DFT results

| crystal | space group | case | functional | result |
|---|---|---|---|---|
| InGaZnO4 | P2/m | Rh on Ga's site, Ga and Zn ordered in rows, charge +1, spin 1/2, about Cs symmetry, nucleus: Zn with 4 O at 1.96 to 2.06 Å, 3.42 Å from the atom with the most spin, mean of 2 alike | HSE06 | ⁶⁷Zn quadrupolar coupling constant C_Q 17.2 MHz; quadrupolar asymmetry parameter η_Q 0.48; ∫(ρ↑ − ρ↓) dV over the atom's Voronoi cell 0.006 electrons; site-projected net spin of s character (PAW sphere) 0.001 electrons; l = 1 component of the spin population in the atom's PAW sphere 0.003 electrons; d-orbital spin population in the atom's PAW sphere 0.003 electrons |
| wurtzite ZnO | P63mc | Mg on Zn's site next to a vacancy of Zn, charge -1, spin 1/2, about Cs symmetry, nucleus: Zn with 4 O at 1.92 to 2.01 Å, 2.01 Å from the atom with the most spin | r2SCAN on HSE06 geometries | ⁶⁷Zn quadrupolar coupling constant C_Q 10.5 MHz; ∫(ρ↑ − ρ↓) dV over the atom's Voronoi cell 0.014 electrons |